Computed values

F/ML-MoS2 at 5.7 F per nm², reaction HF(g) → F(surface) + 1/2 H2(g), 1.40 nm² surface cell by HSE06//r2SCAN+rVV10 (remark: not checked against measurements; a rebuilt layer, which a real surface needn't reach) => coverage-averaged reaction energy, 0 → this coverage 1.30 eV
hydroxylated (0001) surface of wurtzite ZnO with 5.6 bridging OH groups per nm², surface O atom (bonded to H and 2 Zn; donating an H bond to O; 0.2 Å above the adsorbate-free surface's top heavy atom) beside reacted EtOH (split into C2H5O (on Zn) and H (on O)), areal coverage of 0.92 per square nanometer by r2SCAN+rVV10 (remark: the slab has an unscreened polarization field; other products may be lower) => d(O–H) 0.97 angstrom, shortest O–Zn bond length 1.98 angstrom, maximum O–Zn bond length 2.06 angstrom, H···O distance as donor D in D–H···O 1.89 angstrom
OH-terminated α-cristobalite SiO2(101) bearing 4.9 single Si–OH groups per square nanometer, C atom (in C5H9N2, which has no bond to the surface; bonded to 3 H and N; one of 2 alike) of reacted 1,3-dimethylimidazol-2-ylidene (turned into C5H9N2 (with H from the slab, with no bond to the surface)), areal coverage of 0.61 per square nanometer by HSE06 ΔSCF on r2SCAN+rVV10 geometries (remark: not checked against measurements; other products may be lower) => core-level C 1s binding-energy shift (relative to C bonded to 3 H and N in gaseous IMe) 0.73 eV
aqueous cleavage of the Y-O bond of Y(OH)2(H2O)-OSi(OH)3 (a cluster model of a silicate of Y) by water, hydrolysis in pure water, 3 additional explicit water molecules by r2SCAN-D4/SMD//B3LYP-D4 (remark: this method missed its lab check; the change with temperature is unreliable; the metal has fewer neighbors than in many solids, so may react far more easily than its film; the metal may hold too few waters; ωB97M-V's barriers on metals are below measured ones; forms with a further bridge, which can be much lower, were left out) => base-10 logarithm of the per-bond Eyring rate (s⁻¹) in neat water at 80 °C 6.7, base-10 logarithm of the per-bond Eyring rate (s⁻¹) in neat water at 160 °C 7.6
pristine iridium (111) substrate, O atom (in CO; bonded to C; one of 2 alike) of the adsorbed product of the step W(CO)5* → W(CO)4* + CO* (earlier: W(CO)6 dissociates at its bond to CO), areal coverage of 0.98 per square nanometer by r2SCAN+rVV10 (remark: the product may have lower forms) => d(O–C) 1.15 angstrom, height along the surface normal, measured from the adsorbate-free slab's topmost heavy atom 3.2 angstrom
gas-phase reaction InEt3 + H2S → InEt2(SH) + C2H6 by transition-state theory on CCSD(T)//PBE0-D3(BJ) (remark: not checked against measurements; the barrier from the reactants' complex may be much higher) => base-10 logarithm of the per-molecule reaction rate in s⁻¹ at 200 °C and p(co-reactant) = 100 Pa -1.9, base-10 logarithm of the per-molecule reaction rate in s⁻¹ at 300 °C and p(co-reactant) = 100 Pa -1.2, base-10 logarithm of the per-molecule reaction rate in s⁻¹ at 400 °C and p(co-reactant) = 100 Pa -0.7
Mo(C6H6) on Mo(111) by optB88-vdW//rev-vdW-DF2 (remark: the same calculation in rev-vdW-DF2 missed its lab check) => formation energy E_f with respect to solid molybdenum and gaseous CH4 and H2 4.19 eV
amorphous In-Ga-Zn-O (In:Ga:Zn = 1:3:6), O atom (bonded to 1 In and 2 Zn; 3.46 Å from the defect) at an O vacancy (charge 0; the missing O was bonded to 2 In, 1 Ga and 1 Zn; nearest metals Zn at 1.8 Å, In at 1.8 Å, Ga at 2.3 Å, In at 2.6 Å and Zn at 3.3 Å) by DFT (r2SCAN) (remark: not checked against measurements; a learned potential made the glass; it may ionize in a larger cell; with the core hole its sign may differ) => initial-state ΔBE(O 1s) vs. the O mean in the defect-free film -0.42 eV, initial-state oxygen 1s core-electron binding energy minus that of the same atom without the defect 0.03 eV
InGaZnO4 with an amorphous structure, H atom (of a hydroxyl; nearest O at 0.970 and 2.50 Å; its O has Zn at 1.96 Å (which has 4 O), Ga at 2.08 Å (5 O), Zn at 2.31 Å (5 O)) at interstitial H (charge -1; as a hydroxyl; nearest metals Zn at 2.4 Å, Ga at 2.4 Å, Zn at 2.7 Å, In at 3.1 Å and In at 3.3 Å) by LAK on r2SCAN geometries (remark: such values missed their lab check, which had only other elements; a learned potential made the glass; metals trap two of the electrons, and in HSE06 such forms are almost never as stable as charge +1; includes a lasting rearrangement of the glass) => electric quadrupole coupling constant C_Q of the ²H nucleus 0.292 MHz, quadrupole asymmetry parameter η 0.01
gas-phase addition reaction of WO2Cl2 with N2H4 giving WO(NH2NH)(OH)Cl2 by CCSD(T)//ωB97X-D3(BJ) (remark: not checked against measurements; its basis overbinds saddles with such heavy atoms, so the barrier is probably too low) => activation enthalpy at 298 K relative to the separated reactants on the singlet surface 39.8 kJ/mol
beta-Ga2O3 [C2/m], Si dopant on a Ga site (Si_Ga), at the 4i position with 4 O nearest neighbours at 1.85 Å on average by DD-RSH-CAM => nearest-neighbor Si-O distance (charge state +1) 1.64 angstrom, Si dopant offset from the lattice site at q = +1 0.01 angstrom
aqueous oxidation of the Si-As bond of SiH2(OH)-AsH2 (a cluster model of arsenic-doped silicon) by HO2⁻, with 3 extra water molecules treated explicitly, 1 mol L⁻¹ etchant, oxidation via a multistep mechanism by r2SCAN-D4/SMD//B3LYP-D4 (remark: this method missed its lab check; the change with temperature is unreliable) => log10 k (Eyring, per bond, k in s⁻¹, 80 °C, 1 M etchant) 7.1
vanadium boride V2B3 [Cmcm] by DFT (r2SCAN) (remark: not checked against measurements) => fraction of the Fermi surface area on open sheets 93 %, contribution of closed hole sheets to the total Fermi surface area 4 %, relative Fermi surface area of closed electron-like pockets 3 %
SiI(ads) on NiSi2(111) with Si termination by rev-vdW-DF2 (remark: this method missed its lab check) => formation energy E_f with respect to gaseous SiH4, HI and H2 -1.11 eV
gas-phase dissociative electron attachment e⁻ + HfCl3(NMe2) → HfCl2(NMe2) + Cl⁻ by B2GP-PLYP-D3(BJ)//ωB97X-D3(BJ) (remark: not checked against measurements) => thermochemical threshold E_th(0 K) 1.82 eV
amorphous HfO2 with 6.7 OH per nm², bis(ethylcyclopentadienyl)ruthenium adsorbed on a full inhibitor layer of acetylacetone (enol) (bound by Hacac + OH* → C5H7O2* + H2O; 3.3 per nm²), 1.19 nm² cell by transition-state theory on rev-vdW-DF2//r2SCAN+rVV10 (remark: not checked against measurements; crowded by its periodic images; one patch of a glass that a learned potential made; with estimated vibrations) => k_B T² d ln k_des/dT for molecular desorption at 250 °C 0.62 eV, decadic logarithm of the molecular desorption rate constant in s⁻¹ at 150 °C 10.8, decadic logarithm of the molecular desorption rate constant in s⁻¹ at 250 °C 12.3